Simulation summary

Calculations on Sn substituting for Ti (site 3 of 3) in Ti5Ga2N3 in R-3m (20% Sn) with OFR2 yield a DOS within ~0.4 eV of EF of 0.400 states/eV per atom.
With PBEsol, we obtain for the (110) surface of Zn2CdS3 in #36 (5.8 Å thick film) an ionization potential of 6.05 eV.
Calculations on the (100) surface of ZrPd6Au2 in #12 (12.6 Å thick film) with r²SCAN yield a DOS within ~0.2 eV of EF of 0.499 states/eV per atom.
With PBEsol, we obtain for the neutral point defect Ge_Pb in Sr2PbGe2 in #65 (30-atom supercell, elemental reference states) a defect formation energy of 0.47 eV.